Computed values

At the r2SCAN+rVV10 level, PtGeSe$_4$ in #12 (calculated at 600 K) shows a lattice thermal conductivity of 7.0 W/(m K), an isotopically pure lattice thermal conductivity of 7.2 W/(m K), a lattice thermal conductivity in 100 nm grains of 4.9 W/(m K), a lattice thermal diffusivity of 3.8 mm²/s, an isochoric heat capacity of 1.84 MJ/(m³ K) and a heat capacity weighted anharmonic linewidth percent of frequency of 1.6.

According to r2SCAN, CaGeF$_6$ in #148 (calculated at 300 K) has a lattice thermal conductivity of 1.9 W/(m K), an isotopically pure lattice thermal conductivity of 1.9 W/(m K), a lattice thermal conductivity in 100 nm grains of 1.6 W/(m K), a lattice thermal diffusivity of 0.80 mm²/s, an isochoric heat capacity of 2.34 MJ/(m³ K) and a heat capacity weighted anharmonic linewidth percent of frequency of 6.1.